We ran r²SCAN on the ordered ScTe<sub>0.8</sub>Se<sub>0.2</sub> (31-2) surface [C2/m, monoclinic] and found that its work function is 3.05 eV. We ran GGA-PBEsol on the CrB-type HfAl (001) surface and found that its work function is 4.00 eV. When the (001) surface of Ni8GeSi7 [P-1] (no spin) is calculated with r²SCAN, the work function is 4.80 eV. When the Ca<sub>2</sub>Pt<sub>4</sub>Zn<sub>3</sub> (150) surface [Cmce, orthorhombic] is calculated with r²SCAN, the work function is 3.76 eV. We ran r²SCAN+rVV10 on the (10-17) surface of Pt2CuSn4 [R-3m] and found that its work function is 4.49 eV. When the Zr<sub>13</sub>Zn<sub>2</sub> (212) surface [P-1, triclinic] is calculated with r²SCAN, the work function is 3.77 eV. When the (111) surface of Pr2NdSi2 [P4/mbm] is calculated with r²SCAN, the work function is 3.49 eV. When the Sc<sub>4</sub>GeTe<sub>3</sub> (201) surface [Cmmm, orthorhombic] is calculated with r²SCAN, the work function is 3.52 eV. We ran r²SCAN on the (103) surface of HfCo2B2 [I4/mmm] (no spin) and found that its work function is 4.37 eV. We ran r²SCAN on the Mn<sub>2</sub>Fe<sub>4</sub>GeSi (01-18) surface [R-3m, rhombohedral] and found that its work function is 4.51 eV. We ran r²SCAN+rVV10 on the (010) surface of HgSnBi2 [Pmmn] and found that its work function is 4.22 eV. When the Hf<sub>2</sub>Ti<sub>2</sub>N<sub>3</sub> (201) surface [C2/m, monoclinic] is calculated with r²SCAN, the work function is 3.41 eV. We ran r²SCAN+rVV10 on the Hf<sub>2</sub>SnSb<sub>3</sub> (111) surface [P-4m2, tetragonal] and found that its work function is 4.43 eV. We ran r²SCAN on the (131) surface of Ru3Al2Ge [Cmmm] and found that its work function is 4.72 eV. We ran r²SCAN+rVV10 on the (310) surface of Gd3SnO [Pm-3m] and found that its work function is 3.18 eV. We ran r²SCAN on the B2 TmCd (211) surface and found that its work function is 3.49 eV.